Calculated properties

| formula | space group | method | result |
|---|---|---|---|
| La3Y3MgS8 | R-3m | r²SCAN | zz component of the La electric-field-gradient tensor in its principal axis system -4.75 ×10²¹ V/m²; EFG asymmetry parameter η at the La site 0.22; size of the La NMR quadrupolar coupling C_Q 23.7 MHz; highest La NQR frequency 5.04 MHz; zz component of the Y electric-field-gradient tensor in its principal axis system -1.37 ×10²¹ V/m²; EFG asymmetry parameter η at the Y site 0.74 |
| monoclinic Rb2MgNp2Se6 | C2/m | r²SCAN+rVV10 | atomic volume 32.0 A^3/atom |
| triclinic KLiSb2Cl8 | P-1 | r²SCAN+rVV10 | average net Bader charge per K atom 0.87 e; average net Bader charge per Li atom 0.92 e; average net Bader charge per Sb atom 1.70 e; average net Bader charge per Cl atom -0.65 e |
| monoclinic Sc2Pd2Au | C2/c | r²SCAN | absorption cross section per unit volume of a small sphere in water from 400 to 700 nm 17 μm²/μm³; absorption cross section per unit volume of a small sphere in water from 700 to 1350 nm 6.4 μm²/μm³ |
| cubic Rb3IrH6 | Fm-3m | r²SCAN+SOC | SOC-induced split-off energy of the valence band 0.62 eV; valence-band spin-splitting energy 0.00 meV; k-linear spin-splitting coefficient of the valence band 0.00 eV Å; conduction-band spin splitting 0.00 meV; coefficient α of the linear-in-k spin splitting in the conduction band 0.00 eV Å |
| monoclinic GeOF2 | C2/m | r²SCAN+rVV10 | formation energy -2.25 eV atom⁻¹ |
| RbDyZnTe3 | Cmcm | r²SCAN+rVV10 | energy offset between the first and second valence bands 0.11 eV |
| orthorhombic FeGaAl | Pmmm | r²SCAN | G-modulus 71.9 GPa; elastic modulus 177 GPa; Poisson coefficient 0.23; D_calc 5.46 g/cm^3; bulk modulus 108 GPa; universal anisotropy index A^U 1.3 |
| monoclinic SiSb | C2/m | r²SCAN+rVV10 shifted to the HSE06 gap | refractive index in the long-wavelength limit 3.58; ε_∞ 12.8; n(589 nm) 4.34; birefringence in the long-wavelength limit 0.124; refractive-index anisotropy at 589 nm 0.308; photon energy at which the direct absorption coefficient reaches 1 μm⁻¹ 1.40 eV |
| hexagonal Sc2Mg2InGa | P-6m2 | r²SCAN | zz component of the Sc electric-field-gradient tensor in its principal axis system -3.51 ×10²¹ V/m²; EFG asymmetry parameter η at the Sc site 0.00; size of the Sc NMR quadrupolar coupling C_Q 18.7 MHz; highest Sc NQR frequency 4.01 MHz; zz component of the In electric-field-gradient tensor in its principal axis system 6.75 ×10²¹ V/m²; EFG asymmetry parameter η at the In site 0.00 |
| KNaIrF6 | P312 | r²SCAN | K 3p orbital occupancy per atom 6.0; occupied K 3p band center relative to the valence band maximum -11.81 eV; Ir 5d orbital occupancy per atom 6.4; occupied Ir 5d band center relative to the valence band maximum -3.30 eV; F 2p orbital occupancy per atom 5.6; occupied F 2p band center relative to the valence band maximum -4.47 eV |
| rhombohedral Cs2KAu3As2 | R-3m | r²SCAN+rVV10 | electron band mass 0.67 m₀ |
| tetragonal Hf5Fe4Ru | P4/mmm | r²SCAN | atomic volume 15.7 A^3/atom |
| tetragonal BaSr4Mo5O15 | P4/mmm | r²SCAN+U | average Bader volume of Ba 21.5 Å³; average Bader volume of Sr 16.3 Å³; average Bader volume of Mo 10.1 Å³; average Bader volume of O 12.6 Å³ |
| L12 Pt3Pb | Pm-3m | r²SCAN | Im ε_inter at ħω = 3 eV 23; Im ε_inter at ħω = 5 eV 8.5 |
| tetragonal MgAg9Al2 | P4/mmm | r²SCAN | average net Bader charge per Mg atom 1.57 e; average net Bader charge per Ag atom -0.39 e; average net Bader charge per Al atom 0.99 e |
| tetragonal Li2CaLuF8 | I-4 | r²SCAN | saturation magnetic polarisation J_s 0.083 T; spin polarization of the density of states at the Fermi level -100 % |
| orthorhombic Ca4Cu5P6 | Cmcm | r²SCAN | ρλ along the worst axis 76.1 ×10⁻¹⁶ Ω m² |
| NaNpI6 | R-3 | r²SCAN+rVV10 | net spin moment 0.00 μB per atom |
| orthorhombic TaFeP2 | Pnma | r²SCAN | net spin moment 0.47 μB per atom |
| monoclinic Ba2CuMoO6 | C2/m | r²SCAN shifted to the HSE06 gap | n(589 nm) nearly ⊥ bc 2.22; RI at 589 nm (along b) 2.29; principal refractive index at 589 nm (axis inclined 3° to c) 2.37 |
| monoclinic CsCrP2Se7 | C2 | r²SCAN+rVV10 | conduction-band effective mass 7° off the bc-plane normal 0.66 m₀; effective electron mass in the b direction 1.1 m₀; m_e* at 7° from c 4.7 m₀ |
| AlTe | P-6m2 | r²SCAN+rVV10 | calculated smallest direct band-gap energy E_g,dir 2.19 eV; calculated band gap with SOC 1.09 eV |
| trigonal InAlVF6 | P312 | r²SCAN+U | electron mass m* in the basal (ab) plane 0.77 m₀; effective mass of electrons along the crystallographic c axis 1.6 m₀ |